GGA-PBEsol gives the band of the N-H stretch of hydrogen-bonded NH bonded to two Si (the higher in wavenumber of 2 such; one mode per cell) at the reacting site before the step N-H* + N-Hf(NH2)3* → (N)2Hf(NH2)2* + NH3 (earlier: HfCl4 binds at N-H and loses Cl as HCl, then NH3 replaces the grafted group's Cl with NH2, releasing HCl (three times)) on (0001) surface of β-Si3N4 bearing 6.0 NH2 and 6.0 NH per square nanometer (1.5 nm² surface cell) (remark: not checked against measurements; rough, from few k-points) an absolute IR intensity A per cell (E ∥ surface, both directions summed) of 1800 km/mol.
GGA-PBEsol gives the band of the symmetric C-H stretch of CH3 bonded to In (2 modes per cell) at the reacting site after the step InMe3 → InMe2* + Me* on Ru(0001), with a quarter layer of O in hcp hollows (2×2) (1.0 nm² cell) (remark: not checked against measurements; another conformer than in r2SCAN+rVV10; the product may have lower forms) an infrared intensity per cell for polarization perpendicular to the surface of 3.5 km/mol.
rev-vdW-DF2 predicts that the band of the antisymmetric Hf-O stretch of O bonded to three Hf and Ru (the higher in wavenumber of 2 such; one mode per cell) at the reacting site after the step O-H* + RuCp2 → O-Ru(C5H5)* + CpH on hydroxylated m-HfO2(-111) with 2.3 terminal and 2.3 bridging OH groups per nm² (1.3 nm² surface cell) (remark: not checked against measurements; the product may have lower forms; less sure, as it couples to atoms that were held) has an infrared intensity per cell for polarization perpendicular to the surface of 18 km/mol.
rev-vdW-DF2 gives the band of the antisymmetric C-H stretch of CH3 bonded to O (4 modes per cell) at the reacting site after the step O-Hf(OMe)3* → O-HfH(OMe)2* + H2C=O (earlier: Hf(OMe)4 monomer binds at O-H and loses OMe as MeOH) on OH-terminated α-cristobalite SiO2(101) with 4.9 single Si-OH groups per nm² (1.6 nm² surface cell) (remark: not checked against measurements; the product may have lower forms) an infrared intensity per cell for polarization perpendicular to the surface of 30 km/mol.
r²SCAN+rVV10 predicts that the band of the Ge-Si stretch of SiH bonded to two Cl and Ge (one mode per cell) at the reacting site after the step SiH2Cl2(g) → SiHCl2* + H* (at two bonded surface atoms (bare Ge and bare Ge)) on H/Si(110) (H-capped everywhere but the reacting site) (1.3 nm² surface cell) (remark: not checked against measurements; the product may have lower forms) has an infrared intensity per cell for polarization perpendicular to the surface of 0.1 km/mol.
GGA-PBEsol predicts that the band of the Al-O stretch of O bonded to Al and three Zn (mixed with the motion of the slab's own bonds; one mode per cell) at the reacting site before the step AlMe2* → AlMe* + Me* (earlier: AlMe3 monomer dissociates at its bond to Me) on bare surface of amorphous InGaZnO4 (1.2 nm² surface cell) (remark: not checked against measurements; one small patch, and a learned potential made the glass; rough, from few k-points) has an absolute IR intensity A per cell (E ∥ surface, both directions summed) of 430 km/mol.